{"formula": "Ba5In4Sb6", "sg": "Pmmn, orthorhombic", "xc": "r2SCAN+rVV10", "lowest zone-centre optical mode frequency [cm^-1]": 34, "maximum zone-center phonon frequency with LO-TO splitting [cm^-1]": 184, "average polar-mode frequency ⟨ω⟩ [cm^-1]": 99}
{"formula": "O3Ti2", "sg": "Pbca, orthorhombic", "xc": "r2SCAN+U", "lowest zone-centre optical mode frequency [cm^-1]": 77}